{"formula": "ZnPt7Sr2P3", "sg": "No. 119", "xc": "DFT (r2SCAN)", "bulk modulus [GPa]": 153}
{"formula": "GaMgF5", "sg": "No. 71", "xc": "DFT (r2SCAN)", "distance to the next valence band [eV]": 0.28}
{"formula": "NiZrGe", "sg": "No. 62", "xc": "DFT (r2SCAN)", "electrons per atom (filled shells, Ge 4p)": 3.2, "band centre from the Fermi level (filled shells, Ge 4p) [eV]": -3.48}
{"formula": "RuCdCsBr6", "sg": "No. 5", "xc": "r2SCAN+rVV10", "formation energy [eV/atom]": -0.95}